Simulation summary

| compound | space group | theory | result |
|---|---|---|---|
| orthorhombic YMg$_{14}$Mn | Amm2 | DFT-r2SCAN | ρ × λ (worst axis) 29.1 ×10⁻¹⁶ Ω m²; degree of spin polarization of the current -6 % |
| orthorhombic ScRhAl | Pnma | DFT-r2SCAN | stiffness coefficient c$_{11}$ 168 GPa; stiffness coefficient c$_{12}$ 103 GPa; stiffness coefficient c$_{13}$ 91.1 GPa; stiffness coefficient c$_{22}$ 171 GPa; stiffness coefficient c$_{23}$ 124 GPa; stiffness coefficient c$_{33}$ 198 GPa |
| rhombohedral Ta$_{5}$Ga$_{2}$C$_{3}$ | R$\bar{3}$m | DFT-r2SCAN | unscreened Drude plasma frequency ħω_p 3.30 eV; minimum unscreened ħω_p over polarizations 1.62 eV; lowest bulk plasmon energy 22.19 eV; solar absorptance of an opaque sample 44 %; T$_{lum}$ (film thickness 10 nm) 16 %; hyperbolic bandwidth 0.00 eV |
| orthorhombic Cs$_{2}$NbAtBr$_{5}$ | Fmm2 | r2SCAN+rVV10 | energy separation to the next valence band of the same spin 0.77 eV |
| triclinic C$_{7}$H$_{11}$KO$_{9}$S | P$\bar{1}$ | r2SCAN+rVV10 shifted to the HSE06 gap | n (λ = 589 nm, E at 20° to b) 1.52; refractive index at 589 nm for light polarized almost perpendicular to the bc plane 1.77; refractive index at 16° from [001] at a wavelength of 589 nm 1.85 |
| Na3Sc(PO4)2 | C2/m | DFT-HSE06 | calculated smallest direct gap 6.34 eV; calculated band gap with SOC 6.34 eV |
| ScRhP | P-62m | DFT-r2SCAN | volume per atom 15.1 A^3/atom |
| triclinic Tl$_{2}$B$_{4}$O$_{5}$(OH)$_{4}$·H$_{2}$O | P$\bar{1}$ | DFT-r2SCAN | volume per atom 10.8 A^3/atom |
| tetragonal CaAgZn$_{3}$ | I4mm | DFT-r2SCAN | Ag 4d orbital occupancy per atom 9.9; band center ε_4d − E$_{F}$ of occupied Ag states -5.28 eV; Zn 3d orbital occupancy per atom 10; band center ε_3d − E$_{F}$ of occupied Zn states -7.51 eV |
| monoclinic Ba$_{3}$Ga$_{2}$Sb$_{4}$ | C2/m | r2SCAN+rVV10 | L* 69; CIE a* 2; color parameter b* -3; CIELAB chroma C* 3 |
| monoclinic Sr$_{13}$Al$_{14}$ | C2/m | DFT-r2SCAN | Al 3p orbital occupancy per atom 2.8; band center ε_3p − E$_{F}$ of occupied Al states -1.77 eV |
| cubic Cs$_{4}$BiPa$_{3}$O$_{12}$ | Im$\bar{3}$m | r2SCAN shifted to the HSE06 gap | direct-transition absorption coefficient α(589 nm) 0.00 per μm; ideal solar conversion efficiency of a 0.5 micron thick PV cell without phonon-assisted absorption 10.3 % |
| hexagonal CaCo$_{3}$B$_{2}$ | P6/mmm | DFT-r2SCAN | L* 72; CIE a* 3; color parameter b* 1; CIELAB chroma C* 3 |
| orthorhombic WMo$_{2}$Fe | Cmmm | DFT-r2SCAN | largest spin magnetic moment in an atom-centered sphere 2.77 μ_B |
| orthorhombic ScIr$_{2}$Sn$_{2}$ | Pmmn | DFT-r2SCAN | mean atoms-in-molecules (AIM) basin volume for Sc 10.3 Å³; mean atoms-in-molecules (AIM) basin volume for Ir 23.7 Å³; mean atoms-in-molecules (AIM) basin volume for Sn 19.4 Å³ |
| hexagonal ScCu$_{2}$Zn | P6$_{3}$/mmc | DFT-r2SCAN | orbital-resolved DOS at E$_{F}$ for Sc 3d (eV⁻¹ per Sc atom) 1.11; orbital-resolved DOS at E$_{F}$ for Cu 3d (eV⁻¹ per Cu atom) 0.073; orbital-resolved DOS at E$_{F}$ for Zn 3d (eV⁻¹ per Zn atom) 0.012 |
| hexagonal TaNbCAs | P6$_{3}$mc | DFT-r2SCAN | density of states at the Fermi energy including spin-orbit interaction 0.31 per eV per atom |
| orthorhombic Sr$_{6}$PdAg$_{5}$ | Cmmm | DFT-r2SCAN | interband imaginary permittivity ε″ at 3 eV 6.1; interband imaginary permittivity ε″ at 5 eV 3.3 |
| RbPtNpS3 | Cmcm | DFT-HSE06 | calculated bandgap energy 0.00 eV |
| hexagonal LaCo$_{2}$Ge | P6$_{3}$/mmc | DFT-r2SCAN | first-neighbor distance r(Co–Ge) 2.41 Å; first-neighbor distance r(La–Co) 2.78 Å |
| La3Pd2Ge4 | C2/m | DFT-r2SCAN | mean Bader charge on lanthanum atoms 1.59 e; mean Bader charge on palladium atoms -0.94 e; mean Bader charge on germanium atoms -0.72 e |
| Rb2Al(IO3)6 | R-3 | DFT-r2SCAN | Rb 4p orbital occupancy per atom 6.0; band center ε_4p − E$_{F}$ of occupied Rb states -8.02 eV; Al 3p orbital occupancy per atom 0.7; band center ε_3p − E$_{F}$ of occupied Al states -4.88 eV; I 5p orbital occupancy per atom 2.2; band center ε_5p − E$_{F}$ of occupied I states -5.05 eV |
| Y2ScAs3 | P-3m1 | DFT-r2SCAN | unscreened Drude plasma frequency ħω_p 2.07 eV; lowest bulk plasmon energy 16.47 eV; solar absorptance of an opaque sample 61 %; T$_{lum}$ (film thickness 10 nm) 36 %; hyperbolic bandwidth 0.00 eV; avg. Im ε$_{inter}$ for λ from 800 to 2500 nm 6.5 |
| monoclinic C$_{2}$H$_{3}$ON$_{5}$ | P2$_{1}$/m | r2SCAN+rVV10 | effective mass of electrons at an angle of 4° to the crystallographic a axis 2.3 m0; m$_{e}$* at 4° from the ab-plane normal 5.7 m0; conduction-band effective mass along b 9.1 m0 |